{"compound": "Fe₂CaI₆", "space_group": "C2/m, #12", "system": "at the lattice parameters of PbFe₂I₆", "method": "r2SCAN+rVV10", "remark": "without LO-TO splitting", "maximum zone-center phonon frequency (no LO-TO splitting) [cm⁻¹]": 214}
{"compound": "ordered In₀.₂Ga₀.₈N", "space_group": "R3m, #160", "method": "GFN1-xTB (tight binding)", "remark": "without LO-TO splitting", "maximum zone-center phonon frequency (no LO-TO splitting) [cm⁻¹]": 513}
{"compound": "Pb₂GeSiO₈", "space_group": "C2/m, #12", "method": "r2SCAN", "remark": "without LO-TO splitting", "maximum zone-center phonon frequency (no LO-TO splitting) [cm⁻¹]": 763}
{"compound": "ordered Mg₀.₇₅Cd₀.₂₅O", "space_group": "P6̄m2, #187", "method": "AM05", "remark": "without LO-TO splitting", "maximum zone-center phonon frequency (no LO-TO splitting) [cm⁻¹]": 587}
{"compound": "ZnCN₂", "space_group": "I4̄2d, #122", "system": "4 GPa", "method": "r2SCAN", "remark": "without LO-TO splitting", "maximum zone-center phonon frequency (no LO-TO splitting) [cm⁻¹]": 2142}
{"compound": "Al₃Ga₂Hf", "space_group": "P4̄m2, #115", "method": "HSE06", "remark": "without LO-TO splitting", "maximum zone-center phonon frequency (no LO-TO splitting) [cm⁻¹]": 337}
{"compound": "ZnIr₂Mo", "space_group": "P4/mmm, #123", "method": "r2SCAN", "remark": "without LO-TO splitting", "maximum zone-center phonon frequency (no LO-TO splitting) [cm⁻¹]": 240}
{"compound": "HgCd₅STe₅", "space_group": "P3m1, #156", "method": "r2SCAN", "remark": "without LO-TO splitting", "maximum zone-center phonon frequency (no LO-TO splitting) [cm⁻¹]": 269}